Calculated properties

AgCa2 [No. 62], neutral Ca on the Ag site, calculated in a cell of 24 atoms by LDA → D(E) averaged from about 0.4 eV below to about 0.4 eV above EF 0.898 states/eV per atom
TaNiO4 [No. 109] by N12-SX → hole conductivity effective mass (directional harmonic mean) 1.640 mₑ, largest local spin magnetic moment μ_spin 0.905 μ_B
Ga2PtRh3 [No. 10] by SCAN → D(E) averaged from about 0.4 eV below to about 0.4 eV above EF 0.647 states/eV per atom
Ba4SSe3(11-20) surface [No. 166], 6.9 Å thick by r2SCAN → surface energy γ 0.7 J m-2